r²SCAN with HSE06's shift run on a-B-Al-Si-O-N (cation ratio B:Al:Si = 37:36:27, N/(N+O) = 0.32) (remark: a learned potential made the glass) finished: calculated Tauc gap = 5.617 eV, n (λ = 633 nm) = 1.699
r²SCAN with HSE06's shift run on a-Ge–Sb–Se (37 at.% Ge, 19 at.% Sb and 44 at.% Se) (remark: a learned potential made the glass; this method failed a lab check: Tauc gap, between like materials) finished: calculated Tauc gap = 0.712 eV
r²SCAN with HSE06's shift run on a-SiGeTiBaOx (Si:Ge:Ti:Ba = 50:22:22:6) (remark: a learned potential made the glass) finished: calculated Tauc gap = 4.875 eV, n (λ = 633 nm) = 1.676
r²SCAN with HSE06's shift run on a-GeTiZrTaOx (Ge:Ti:Zr:Ta = 68:15:12:5) (remark: a learned potential made the glass) finished: calculated Tauc gap = 4.888 eV, n (λ = 633 nm) = 1.790
r²SCAN with HSE06's shift run on a-Ga–Si–Se (10 at.% Ga, 28 at.% Si and 62 at.% Se) (remark: a learned potential made the glass; this method failed a lab check: Tauc gap, between like materials) finished: calculated Tauc gap = 2.298 eV
r²SCAN with HSE06's shift run on amorphous Ge36In5Se59 (remark: a learned potential made the glass; this method failed a lab check: Tauc gap, between like materials) finished: calculated Tauc gap = 1.324 eV
r²SCAN with HSE06's shift run on amorphous Si46Al25Ti20B9 oxide (remark: a learned potential made the glass) finished: calculated Tauc gap = 4.573 eV, n (λ = 633 nm) = 1.650
r²SCAN with HSE06's shift run on amorphous Al52Ca39Ge9 oxide (remark: a learned potential made the glass) finished: calculated Tauc gap = 5.158 eV, n (λ = 633 nm) = 1.692
r²SCAN with HSE06's shift run on a-HfNbZrOx (Hf:Nb:Zr = 54:24:22) (remark: a learned potential made the glass) finished: calculated Tauc gap = 4.236 eV, n (λ = 633 nm) = 2.165
r²SCAN with HSE06's shift run on a-Si-Ba-Y-O-N (cation ratio Si:Ba:Y = 54:38:8, N/(N+O) = 0.44) (remark: a learned potential made the glass) finished: calculated Tauc gap = 3.813 eV, n (λ = 633 nm) = 1.899
r²SCAN with HSE06's shift run on a-AlZrHfOx (Al:Zr:Hf = 43:29:28) (remark: a learned potential made the glass) finished: calculated Tauc gap = 5.467 eV, n (λ = 633 nm) = 1.954
r²SCAN with HSE06's shift run on amorphous aluminum magnesium hafnium oxide (Mg/(Al+Mg+Hf) = 0.09, Hf/(Al+Mg+Hf) = 0.06) (remark: a learned potential made the glass) finished: calculated Tauc gap = 5.695 eV, n (λ = 633 nm) = 1.709